Q: What does DFT (PBEsol) give for a neutral Se vacancy (next to 2 Cu and 2 Pd) in PdCu2Se4 in Imma (28-atom cell, from the pure elements)?
A: The formation enthalpy is 1.03 eV.

Q: What does optB88-vdW give for a neutral Rh-on-Si antisite in Ti2Rh5Si in Pbam (32-atom cell, from the pure elements) (remark: doubtful: it includes the strain energy of another functional's geometry)?
A: The formation enthalpy is 2.67 eV.

Q: What does DFT (LDA) give for a neutral Si antisite on the Pd site (Si_Pd) (11-fold site) in Pd₅YSi in P4/mmm (28-atom supercell, referenced to the pure elements) (remark: doubtful: it includes the strain energy of another functional's geometry)?
A: The formation enthalpy is 1.54 eV.

Task: estimate the DFT (r2SCAN) result for a neutral H interstitial in Mg14GaSn in Amm2 (32-atom cell, from the pure elements).
Answer: formation enthalpy 0.34 eV

Q: What does PET-MAD-S 1.6 (machine-learned potential) give for a neutral Mg antisite on the Sn site (Mg_Sn) in SnAg₃Mg₄ in R-3m (32-atom supercell, referenced to the pure elements)?
A: The formation enthalpy is 0.29 eV.

Q: What does hybrid DFT (HSE06) give for a neutral Ti monovacancy (V_Ti) (site 1 of 2) in WTi₃Si₈ in C222 (24-atom supercell, referenced to the pure elements) (remark: doubtful: it includes the strain energy of another functional's geometry)?
A: The formation enthalpy is 3.71 eV.

Q: What does DFT (r2SCAN) give for a neutral La antisite on the Cu site (La_Cu) (site 1 of 2) in GaCu₃La₂ in Fmmm (36-atom supercell, referenced to the pure elements)?
A: The formation enthalpy is 0.68 eV.

Q: What does DFT (r2SCAN) give for a neutral Pd monovacancy (V_Pd) (site 2 of 2) in ZnPd₄Sc₅ in P4/mmm (40-atom supercell, referenced to the pure elements)?
A: The formation enthalpy is 2.39 eV.

Task: estimate the DFT (r2SCAN) result for a neutral Fe vacancy in ScFeAl2 in P4/mmm (32-atom cell, from the pure elements) (remark: doubtful: it relaxed to a cell whose proportions differ from the given one's by over 8%).
Answer: formation enthalpy 0.53 eV

Q: What does hybrid DFT (HSE06) give for a neutral N interstitial (Nᵢ) in Ag₃Sc₂ in I4/mmm (Sc-rich limit, 25-atom supercell) (remark: doubtful: it includes the strain energy of another functional's geometry)?
A: The formation enthalpy is -1.44 eV.

Q: What does DFT (r2SCAN) give for a neutral Pd monovacancy (V_Pd) (site 3 of 4) in Pd₉MnHf₂ in P4/mmm (24-atom supercell, referenced to the pure elements)?
A: The formation enthalpy is 2.10 eV.

Task: estimate the DFT (r2SCAN) result for a neutral Si antisite on the Ni site (Si_Ni) (next to 12 Ni, 1 Si and 1 Y) in Ni₁₁YSi in C2/m (26-atom supercell, referenced to the pure elements) (remark: doubtful).
Answer: formation enthalpy -1.25 eV

Q: What does DFT (PBEsol) give for a neutral Al monovacancy (V_Al) (site 3 of 3) in Al₃PAs₂ in C2 (48-atom supercell, referenced to the pure elements) (remark: doubtful)?
A: The formation enthalpy is 4.26 eV.

Task: estimate the MACE-MPA-0 (machine-learned potential) result for a neutral O interstitial (Oᵢ) in PdS in P-3m1 ((0001) biaxial strain ε = +2%, 36-atom cell, Pd-rich limit).
Answer: formation enthalpy -0.58 eV

Task: estimate the SOGGA result for a neutral N interstitial (Nᵢ) in Al₅Pt₄Rh in P4/m (30-atom supercell, referenced to the pure elements) (remark: doubtful: it includes the strain energy of another functional's geometry).
Answer: formation enthalpy 0.95 eV

Task: estimate the TM result for a neutral O monovacancy (V_O) (site 2 of 3) in Sn₂BaO₃ in Pca2₁ (24-atom supercell, referenced to the pure elements) (remark: doubtful: it includes the strain energy of another functional's geometry).
Answer: formation enthalpy 4.03 eV